Computed values

ZnMoF5 (space group C2/c); r2SCAN+U; computed smallest direct band-gap energy Eg,dir 3.83 eV
Al2 Ca3 Cu6 (space group Im-3m); r2SCAN meta-GGA; V/N 17.8 A^3/atom
C18H6S3 (space group P21); r2SCAN+rVV10; V/N 11.0 A^3/atom
Ni5 Pd3 (space group P4/mmm); r2SCAN meta-GGA; unscreened free-electron (Drude) plasma energy 6.10 eV; lowest principal unscreened plasma frequency 5.34 eV; lowest plasmon energy 8.29 eV; plasmonic quality factor −ε1/ε2 at 633 nm 0.82; solar absorptivity of the opaque material 25 %; T_vis of a 10 nm film 22 %
Zr2FeRh (space group P4/mmm); r2SCAN meta-GGA; mean Bader atomic volume of zirconium 14.1 Å^3; mean Bader atomic volume of iron 18.1 Å^3; mean Bader atomic volume of rhodium 21.8 Å^3
Nb4Ga2N (space group Pbam); r2SCAN meta-GGA; ⟨q_Bader⟩(Nb) 0.78 e; ⟨q_Bader⟩(Ga) -0.69 e; ⟨q_Bader⟩(N) -1.76 e
Ag1 Cs3 F7 (space group P4/mbm); r2SCAN meta-GGA; mean Bader atomic volume of cesium 34.6 Å^3; mean Bader atomic volume of silver 10.9 Å^3; mean Bader atomic volume of fluorine 15.9 Å^3
F2 Mg1 O6 S2 (space group P-3); r2SCAN+rVV10; valence-band separation Ev1 − Ev2 0.00 eV
Ag1 Ba1 Mg2 (space group Cmcm); r2SCAN meta-GGA; R(450 nm) 72 %; R(550 nm) 63 %; R(633 nm) 55 %; R(650 nm) 55 %
Bi2 Mo1 O10 Te2 (space group C2/c); r2SCAN+rVV10; 6s orbital population per Bi atom (occupied states) 1.8; mean energy of the filled bismuth 6s states measured from the valence band edge -8.07 eV; 6p orbital population per Bi atom (occupied states) 1.2; mean energy of the filled bismuth 6p states measured from the valence band edge -4.08 eV; 4d orbital population per Mo atom (occupied states) 3.4; mean energy of the filled molybdenum 4d states measured from the valence band edge -4.51 eV
Au1 Ti2 V1 (space group Ama2); r2SCAN meta-GGA; minimum Ti–Ti interatomic distance 2.51 Å; shortest Ti–V bond length 2.51 Å; shortest Ti–Au bond length 2.78 Å
Hf2 Pd5 Pt1 (space group Pbam); r2SCAN meta-GGA; R(450 nm) 62 %; R(550 nm) 62 %; R(633 nm) 57 %; R(650 nm) 57 %
Ag3 Br8 Np1 (space group R-3m); HSE06 hybrid DFT; computed VBM–CBM gap 0.00 eV
In1 N1 Tb3 (space group Pm-3m); r2SCAN meta-GGA (remark: metallic, and in good metals electrons carry most of the heat); bulk-to-shear modulus ratio 1.35; speed of sound (longitudinal) 4.56 km s⁻¹; shear-wave speed cs 2.78 km s⁻¹; mean sound speed 3.07 km s⁻¹; Debye temperature TD 324 K; minimum lattice thermal conductivity κ_min 0.71 W/m-K
Au2 Ga2 In1 (space group P21/m); r2SCAN meta-GGA; V/N 20.1 A^3/atom
I1 K3 O5 (space group P4/nmm); r2SCAN + spin-orbit coupling; spin-orbit-induced spin splitting in the valence band 0.00 meV; valence-band spin-splitting strength αv 0.00 eV Å; conduction-band spin splitting Δc 0.00 meV; conduction-band spin-splitting coefficient α 0.00 eV Å